Relaxed structures from a DFT study of Se on Ge's site at the 90° Shockley partial in Ge (Fd-3m)

They can include metastable forms and reference structures, such as a clean host or a free molecule. Learned potentials proposed many of the starting structures, and made any amorphous part.

The defect in the dipole's cell (Ge575Se), relaxed in r2SCAN:
576
Lattice="19.6782 -19.7375 0.0104 21.9969 19.7375 -0.0297 0 0 16.0607" pbc="T T T"
Ge 20.528 -16.856 0.006
Ge 22.805 -16.018 0.009
Ge 22.707 -13.56 0.006
Ge 18.093 -12.715 0.005
Ge 24.984 -12.694 0.005
Ge 11.016 -10.303 0.021
Ge 18.041 -10.251 0.005
Ge 24.951 -10.253 0.002
Ge 20.359 -9.441 0.004
Ge 20.378 -6.98 0.006
Ge 27.263 -6.999 -0.005
Ge 15.735 -6.154 0.001
Ge 22.699 -6.162 0.003
Ge 29.571 -6.2 0.017
Ge 8.612 -6.148 0.008
Ge 29.595 -3.759 0.028
Ge 15.831 -3.685 0.001
Ge 22.794 -3.701 0.003
Ge 3.831 -2.881 0.019
Ge 18.203 -2.875 0.002
Ge 25.122 -2.884 -0.006
Ge 18.515 -0.423 0.009
Ge 1.136 0.413 0.026
Ge 20.848 0.419 -0.01
Ge 7.679 2.916 -0.007
Ge 21.143 2.872 0.002
Ge 14.357 3.022 0.017
Ge 23.489 3.699 0
Ge 16.658 3.768 0.004
Ge 30.646 6.042 0.036
Ge 16.721 6.205 0.007
Ge 23.607 6.161 -0.001
Ge 33.003 6.919 -0.018
Ge 19.026 7.01 -0.001
Ge 25.951 6.968 0.003
Ge 25.982 9.438 -0.002
Ge 12.16 9.46 -0.013
Ge 19.046 9.459 0.001
Ge 14.458 10.261 0.024
Ge 21.35 10.282 -0.006
Ge 28.315 10.255 0.009
Ge 21.314 12.74 -0.01
Ge 28.289 12.733 -0.006
Ge 16.715 13.516 -0.013
Ge 23.62 13.562 -0.012
Ge 23.524 16.022 -0.015
Ge 18.895 16.83 -0.016
Ge 3.501 -0.416 0.079
Ge 7.952 0.448 0.07
Ge 30.573 3.537 0.109
Ge 14.429 12.694 0.059
Ge 31.901 -2.978 0.156
Ge 13.923 0.644 0.275
Ge 32.403 -0.626 0.702
Ge 11.604 0.65 1.304
Ge 34.734 -0.603 1.717
Ge 11.045 3.002 1.841
Ge 12.198 -6.082 1.942
Ge 12.232 -3.577 1.874
Ge 24.328 0.404 1.941
Se 34.446 3.676 1.946
Ge 8.722 7.068 1.937
Ge 17.095 -16.855 2.012
Ge 19.378 -16.01 2.019
Ge 19.252 -13.554 2.015
Ge 26.132 -13.527 1.998
Ge 14.623 -12.705 2.017
Ge 21.552 -12.733 2.013
Ge 21.505 -10.278 2.01
Ge 14.547 -10.23 2.007
Ge 28.38 -10.248 1.983
Ge 23.805 -9.451 2.012
Ge 30.693 -9.492 2.003
Ge 9.836 -9.442 2.023
Ge 16.881 -9.422 2.018
Ge 30.68 -7.074 2.011
Ge 16.893 -6.953 2.022
Ge 23.818 -7.005 2.011
Ge 9.845 -6.93 2.011
Ge 19.234 -6.152 2.017
Ge 26.121 -6.2 2.004
Ge 26.189 -3.759 2.006
Ge 5.035 -3.692 2.032
Ge 19.329 -3.689 2.021
Ge 28.487 -2.979 2.042
Ge 35.204 -2.996 2.006
Ge 21.675 -2.869 2.011
Ge 7.356 -2.83 2.042
Ge 14.676 -2.815 1.987
Ge 28.7 -0.547 1.968
Ge 21.958 -0.415 1.992
Ge 17.487 0.426 2.04
Ge 39.38 0.416 1.982
Ge 4.277 2.885 2.012
Ge 17.713 2.883 2.016
Ge 24.643 2.858 1.997
Ge 27.036 3.633 1.993
Ge 20.034 3.707 2.012
Ge 6.518 3.768 1.979
Ge 13.273 3.901 1.998
Ge 27.124 6.116 2
Ge 20.144 6.165 2.008
Ge 13.301 6.306 2.011
Ge 34.292 6.251 2
Ge 29.488 6.915 2.041
Ge 15.61 7.039 2.015
Ge 22.465 6.993 2.006
Ge 29.505 9.419 2.014
Ge 15.611 9.466 2.026
Ge 22.498 9.455 2.005
Ge 17.903 10.285 2.009
Ge 24.821 10.276 2.003
Ge 17.863 12.73 2.006
Ge 24.795 12.744 2
Ge 20.152 13.556 2.001
Ge 27.116 13.576 2.002
Ge 20.053 16.006 1.991
Ge 22.333 16.844 1.99
Ge 22.028 19.307 1.999
Ge 32.966 -6.273 2.104
Ge 15.174 -0.384 2.085
Ge 4.675 0.432 2.086
Ge 32.941 -3.849 2.163
Ge 7.089 -0.358 2.195
Ge 31.633 2.613 2.15
Ge 30.933 0.298 2.42
Ge 11.74 -0.357 3.607
Ge 35.753 0.353 3.798
Ge 11.129 -2.765 3.909
Ge 38.177 -0.432 3.929
Ge 9.891 3.855 3.861
Ge 9.877 6.278 3.921
Ge 20.535 -16.852 4.03
Ge 22.809 -16.01 4.031
Ge 15.768 -13.551 4.035
Ge 22.702 -13.56 4.023
Ge 18.085 -12.733 4.027
Ge 24.987 -12.73 4.017
Ge 11.011 -10.308 4.019
Ge 18.039 -10.267 4.023
Ge 24.942 -10.288 4.016
Ge 20.357 -9.453 4.021
Ge 27.233 -9.471 4
Ge 13.341 -9.423 4.009
Ge 20.378 -6.993 4.021
Ge 27.228 -7.046 4.011
Ge 13.352 -6.919 3.986
Ge 29.537 -6.316 4.017
Ge 22.695 -6.168 4.019
Ge 8.682 -6.06 4.03
Ge 15.716 -6.125 4.027
Ge 29.551 -3.914 4.029
Ge 36.326 -3.76 4.034
Ge 22.789 -3.711 4.017
Ge 15.785 -3.644 4.035
Ge 8.67 -3.538 4.022
Ge 3.801 -2.891 4.03
Ge 18.179 -2.86 4.031
Ge 25.107 -2.893 4.012
Ge 3.482 -0.426 4.035
Ge 25.318 -0.436 3.996
Ge 1.157 0.423 4.009
Ge 20.864 0.417 4.037
Ge 27.626 0.361 3.951
Ge 35.618 2.839 4.037
Ge 14.293 2.91 3.981
Ge 21.154 2.872 4.017
Ge 7.627 3.015 4.013
Ge 16.604 3.715 4.019
Ge 23.502 3.696 4.008
Ge 37.905 3.722 3.991
Ge 16.698 6.169 4.021
Ge 23.618 6.164 4.009
Ge 32.995 6.911 4.024
Ge 19.008 6.987 4.014
Ge 25.965 6.974 4.004
Ge 12.163 7.075 4.015
Ge 19.035 9.439 4.012
Ge 12.154 9.493 4.022
Ge 26.001 9.455 4.005
Ge 14.466 10.25 4.042
Ge 21.339 10.271 4.013
Ge 28.34 10.29 4.014
Ge 21.305 12.728 4.009
Ge 28.337 12.787 4.005
Ge 16.714 13.532 4.022
Ge 23.608 13.551 4.005
Ge 23.504 16.009 3.998
Ge 18.897 16.851 3.994
Ge 18.493 -0.407 4.088
Ge 14.033 0.448 4.063
Ge 28.105 2.798 4.06
Ge 30.524 3.522 4.118
Ge 30.634 6.031 4.066
Ge 14.446 12.672 4.076
Ge 31.78 -3.013 4.187
Ge 8.053 0.626 4.3
Ge 31.196 -0.672 4.712
Ge 10.361 0.64 5.342
Ge 28.891 -0.66 5.759
Ge 34.876 -0.433 5.938
Ge 39.354 0.411 5.938
Ge 10.925 2.981 5.869
Ge 17.057 -16.86 6.044
Ge 19.354 -16.023 6.04
Ge 19.245 -13.563 6.039
Ge 26.131 -13.512 6.039
Ge 14.564 -12.732 6.033
Ge 21.546 -12.739 6.034
Ge 14.533 -10.255 6.015
Ge 21.501 -10.283 6.032
Ge 28.388 -10.26 6.002
Ge 9.838 -9.451 6.035
Ge 23.802 -9.459 6.024
Ge 30.687 -9.462 6.04
Ge 16.867 -9.442 6.026
Ge 16.891 -6.974 6.024
Ge 23.814 -7.013 6.027
Ge 30.678 -7.042 6.048
Ge 9.845 -6.943 6.032
Ge 19.231 -6.166 6.026
Ge 26.118 -6.211 6.02
Ge 12.191 -6.089 6.01
Ge 26.167 -3.777 6.024
Ge 5.016 -3.714 6.027
Ge 19.333 -3.705 6.027
Ge 12.219 -3.587 5.984
Ge 28.468 -3.036 6.012
Ge 21.677 -2.877 6.027
Ge 35.159 -2.908 6.016
Ge 7.318 -2.827 6.019
Ge 21.965 -0.425 6.042
Ge 24.294 0.416 6.024
Ge 4.282 2.897 6.028
Ge 17.7 2.877 6.03
Ge 24.6 2.869 6.039
Ge 13.233 3.745 5.997
Ge 20.03 3.701 6.023
Ge 26.963 3.677 6.037
Ge 34.274 3.679 6
Ge 6.529 3.791 6.043
Ge 27.108 6.146 6.023
Ge 13.269 6.191 6.006
Ge 20.14 6.163 6.022
Ge 34.24 6.152 6.02
Ge 29.472 6.946 6.042
Ge 8.738 7.046 5.957
Ge 15.575 6.994 6.029
Ge 22.466 6.984 6.018
Ge 15.594 9.435 6.046
Ge 22.498 9.447 6.018
Ge 29.498 9.437 6.026
Ge 17.894 10.255 6.02
Ge 24.821 10.263 6.015
Ge 17.865 12.698 6.015
Ge 24.789 12.73 6.01
Ge 20.146 13.559 6.012
Ge 27.107 13.557 6.011
Ge 20.055 16.018 6.007
Ge 22.338 16.851 6.006
Ge 22.042 19.318 5.978
Ge 32.977 -6.266 6.091
Ge 32.945 -3.846 6.141
Ge 14.63 -2.812 6.068
Ge 6.807 -0.388 6.128
Ge 4.505 0.429 6.067
Ge 17.314 0.432 6.098
Ge 31.943 2.793 6.103
Ge 14.89 -0.344 6.204
Ge 32.587 0.387 6.409
Ge 10.23 -0.391 7.62
Ge 10.849 -2.804 7.915
Ge 27.932 0.338 7.857
Ge 36.032 0.383 7.914
Ge 9.897 3.842 7.91
Ge 20.524 -16.856 8.048
Ge 22.803 -16.017 8.045
Ge 15.746 -13.561 8.043
Ge 22.709 -13.56 8.041
Ge 18.064 -12.733 8.043
Ge 24.985 -12.693 8.038
Ge 11.009 -10.298 8.046
Ge 18.027 -10.266 8.04
Ge 24.954 -10.251 8.035
Ge 13.345 -9.453 8.024
Ge 20.349 -9.448 8.038
Ge 27.254 -9.433 8.01
Ge 13.377 -6.964 8.001
Ge 20.374 -6.986 8.039
Ge 27.269 -6.994 8.027
Ge 15.73 -6.158 8.033
Ge 22.698 -6.164 8.035
Ge 29.576 -6.193 8.05
Ge 8.612 -6.149 8.038
Ge 36.313 -3.783 8.004
Ge 8.528 -3.672 8.027
Ge 15.828 -3.688 8.034
Ge 22.796 -3.703 8.038
Ge 3.829 -2.88 8.05
Ge 18.199 -2.878 8.034
Ge 25.127 -2.88 8.028
Ge 18.51 -0.425 8.044
Ge 25.506 -0.435 7.963
Ge 38.338 -0.431 7.979
Ge 20.841 0.418 8.026
Ge 28.194 2.808 7.988
Ge 35.523 2.821 8.005
Ge 7.683 2.916 8.023
Ge 21.133 2.871 8.041
Ge 14.355 3.022 8.046
Ge 23.476 3.702 8.042
Ge 37.829 3.712 8.015
Ge 16.655 3.77 8.034
Ge 30.646 6.081 8.044
Ge 16.72 6.206 8.038
Ge 23.607 6.163 8.032
Ge 9.871 6.263 7.965
Ge 32.994 6.934 8.024
Ge 12.168 7.038 8.009
Ge 19.025 7.013 8.03
Ge 25.952 6.971 8.032
Ge 25.982 9.44 8.03
Ge 12.162 9.459 8.018
Ge 19.045 9.461 8.032
Ge 21.349 10.285 8.024
Ge 28.317 10.252 8.037
Ge 21.312 12.742 8.02
Ge 28.29 12.731 8.024
Ge 16.715 13.517 8.012
Ge 23.618 13.564 8.019
Ge 23.521 16.024 8.016
Ge 18.89 16.838 8.011
Ge 29.604 -3.749 8.058
Ge 3.498 -0.417 8.111
Ge 1.132 0.414 8.06
Ge 7.953 0.447 8.101
Ge 30.613 3.58 8.065
Ge 14.46 10.258 8.055
Ge 14.431 12.69 8.089
Ge 31.914 -2.982 8.182
Ge 13.921 0.645 8.304
Ge 32.47 -0.636 8.699
Ge 11.604 0.65 9.334
Ge 34.781 -0.622 9.747
Ge 12.23 -3.577 9.904
Ge 11.046 3.002 9.871
Ge 17.048 -16.853 10.043
Ge 19.347 -16.014 10.048
Ge 19.246 -13.556 10.045
Ge 26.136 -13.527 10.028
Ge 14.508 -12.793 10.046
Ge 21.548 -12.73 10.043
Ge 14.506 -10.296 10.039
Ge 21.509 -10.273 10.041
Ge 28.383 -10.247 10.013
Ge 16.844 -9.461 10.049
Ge 30.695 -9.492 10.033
Ge 23.812 -9.438 10.043
Ge 30.683 -7.074 10.041
Ge 23.834 -6.987 10.042
Ge 9.844 -6.93 10.042
Ge 19.219 -6.169 10.048
Ge 26.144 -6.17 10.035
Ge 12.195 -6.082 9.972
Ge 26.23 -3.717 10.037
Ge 35.215 -3.01 10.036
Ge 21.668 -2.875 10.042
Ge 14.672 -2.815 10.018
Ge 28.796 -0.453 9.996
Ge 21.956 -0.42 10.023
Ge 24.328 0.405 9.972
Ge 39.364 0.42 10.013
Ge 4.286 2.884 10.039
Ge 17.705 2.884 10.047
Ge 24.647 2.858 10.029
Ge 34.164 3.529 10.02
Ge 27.047 3.64 10.025
Ge 20.022 3.71 10.045
Ge 6.525 3.769 10.007
Ge 13.273 3.9 10.028
Ge 27.127 6.122 10.03
Ge 34.163 6.051 10.022
Ge 20.143 6.167 10.039
Ge 13.301 6.305 10.042
Ge 15.61 7.039 10.046
Ge 22.465 6.997 10.038
Ge 8.725 7.069 9.967
Ge 29.507 9.421 10.045
Ge 22.497 9.459 10.035
Ge 17.902 10.289 10.039
Ge 24.821 10.278 10.034
Ge 17.86 12.734 10.036
Ge 24.794 12.745 10.03
Ge 20.149 13.559 10.03
Ge 27.116 13.574 10.032
Ge 20.047 16.01 10.02
Ge 22.327 16.847 10.021
Ge 22.015 19.309 10.029
Ge 9.838 -9.44 10.056
Ge 16.875 -6.981 10.052
Ge 32.969 -6.274 10.134
Ge 5.034 -3.694 10.062
Ge 19.321 -3.701 10.052
Ge 28.542 -2.914 10.075
Ge 7.356 -2.831 10.072
Ge 15.171 -0.384 10.115
Ge 4.675 0.431 10.116
Ge 17.481 0.427 10.071
Ge 31.697 2.761 10.148
Ge 29.49 6.916 10.071
Ge 15.611 9.466 10.058
Ge 32.949 -3.849 10.193
Ge 7.089 -0.36 10.226
Ge 31.091 0.352 10.446
Ge 11.74 -0.357 11.637
Ge 11.128 -2.765 11.939
Ge 35.752 0.352 11.858
Ge 9.893 3.854 11.892
Ge 20.543 -16.851 12.042
Ge 15.74 -13.58 12.044
Ge 22.705 -13.558 12.049
Ge 18.06 -12.747 12.049
Ge 24.99 -12.726 12.045
Ge 18.028 -10.28 12.049
Ge 24.947 -10.283 12.044
Ge 20.35 -9.458 12.048
Ge 27.238 -9.464 12.028
Ge 13.335 -9.427 12.036
Ge 20.377 -6.996 12.048
Ge 27.235 -7.038 12.04
Ge 13.35 -6.922 12.014
Ge 29.544 -6.305 12.045
Ge 22.696 -6.166 12.047
Ge 22.795 -3.709 12.044
Ge 25.116 -2.886 12.04
Ge 25.34 -0.43 12.018
Ge 38.17 -0.435 11.965
Ge 1.153 0.422 12.036
Ge 27.655 0.377 11.977
Ge 35.491 2.823 12.01
Ge 14.291 2.91 12.013
Ge 21.15 2.872 12.042
Ge 7.63 3.014 12.043
Ge 23.496 3.698 12.031
Ge 37.816 3.689 12.013
Ge 23.62 6.165 12.038
Ge 9.879 6.277 11.952
Ge 32.996 6.921 12.039
Ge 19.007 6.99 12.044
Ge 25.97 6.974 12.038
Ge 12.164 7.074 12.046
Ge 19.034 9.442 12.042
Ge 26.002 9.455 12.036
Ge 21.338 10.273 12.043
Ge 28.342 10.286 12.047
Ge 21.303 12.73 12.038
Ge 28.338 12.784 12.036
Ge 23.607 13.552 12.035
Ge 23.503 16.009 12.027
Ge 18.896 16.85 12.028
Ge 22.815 -16.008 12.05
Ge 11.009 -10.306 12.057
Ge 8.682 -6.061 12.061
Ge 15.712 -6.128 12.056
Ge 29.566 -3.9 12.059
Ge 36.325 -3.761 12.075
Ge 15.783 -3.647 12.064
Ge 8.67 -3.539 12.053
Ge 3.8 -2.891 12.059
Ge 18.175 -2.862 12.059
Ge 3.479 -0.427 12.063
Ge 18.49 -0.409 12.116
Ge 14.031 0.448 12.094
Ge 20.859 0.417 12.064
Ge 28.155 2.809 12.073
Ge 16.6 3.716 12.051
Ge 30.643 6.072 12.114
Ge 16.698 6.169 12.052
Ge 12.155 9.492 12.053
Ge 14.467 10.251 12.073
Ge 14.445 12.673 12.108
Ge 16.713 13.533 12.056
Ge 31.794 -2.998 12.217
Ge 30.608 3.569 12.197
Ge 8.053 0.625 12.329
Ge 31.229 -0.645 12.757
Ge 10.361 0.639 13.373
Ge 28.905 -0.648 13.791
Ge 10.924 2.981 13.901
Ge 17.082 -16.859 14.022
Ge 19.372 -16.021 14.045
Ge 14.566 -12.73 14.047
Ge 14.535 -10.253 14.04
Ge 28.388 -10.26 14.031
Ge 26.121 -6.206 14.048
Ge 12.191 -6.089 14.037
Ge 12.219 -3.586 14.013
Ge 28.477 -3.027 14.04
Ge 7.317 -2.826 14.049
Ge 34.874 -0.44 13.987
Ge 24.299 0.417 14.043
Ge 39.355 0.408 13.97
Ge 24.611 2.869 14.045
Ge 13.232 3.745 14.03
Ge 20.03 3.7 14.05
Ge 34.246 6.148 14.039
Ge 13.269 6.191 14.038
Ge 8.738 7.046 13.986
Ge 22.466 6.984 14.047
Ge 22.498 9.446 14.046
Ge 24.821 10.263 14.045
Ge 17.864 12.698 14.048
Ge 24.789 12.73 14.039
Ge 20.146 13.557 14.044
Ge 27.107 13.557 14.04
Ge 20.057 16.015 14.038
Ge 22.34 16.849 14.036
Ge 22.042 19.316 14.009
Ge 19.248 -13.561 14.054
Ge 26.131 -13.512 14.067
Ge 21.548 -12.737 14.057
Ge 21.503 -10.281 14.057
Ge 9.839 -9.452 14.068
Ge 23.804 -9.456 14.051
Ge 30.687 -9.462 14.067
Ge 16.868 -9.441 14.053
Ge 16.892 -6.972 14.051
Ge 23.817 -7.009 14.055
Ge 30.677 -7.042 14.076
Ge 9.845 -6.944 14.065
Ge 32.974 -6.261 14.121
Ge 19.232 -6.165 14.054
Ge 26.174 -3.771 14.052
Ge 5.016 -3.714 14.056
Ge 19.334 -3.704 14.052
Ge 21.679 -2.875 14.051
Ge 35.16 -2.912 14.065
Ge 14.629 -2.812 14.097
Ge 21.969 -0.424 14.062
Ge 4.505 0.429 14.094
Ge 17.314 0.432 14.126
Ge 4.282 2.897 14.052
Ge 17.7 2.876 14.059
Ge 26.98 3.672 14.051
Ge 34.296 3.673 14.058
Ge 6.53 3.791 14.07
Ge 27.112 6.143 14.058
Ge 20.141 6.163 14.05
Ge 29.475 6.944 14.099
Ge 15.575 6.995 14.06
Ge 15.593 9.435 14.077
Ge 29.5 9.437 14.064
Ge 17.893 10.255 14.052
Ge 32.941 -3.839 14.18
Ge 6.807 -0.388 14.158
Ge 14.889 -0.344 14.233
Ge 31.962 2.801 14.217
Ge 32.596 0.392 14.485
Ge 10.23 -0.391 15.65
Ge 10.85 -2.804 15.945
Ge 27.916 0.327 15.894
Ge 35.722 2.835 15.936
Ge 9.893 3.842 15.941
Ge 15.967 -15.987 16.046
Ge 27.252 -9.437 16.038
Ge 13.379 -6.959 16.028
Ge 36.316 -3.784 16.046
Ge 25.497 -0.439 15.986
Ge 38.348 -0.44 16.016
Ge 36.042 0.369 15.965
Ge 28.175 2.799 16.013
Ge 9.87 6.264 15.996
Ge 12.167 7.04 16.04
Ge 15.78 -13.529 16.051
Ge 13.352 -9.447 16.051
Ge 8.528 -3.671 16.057
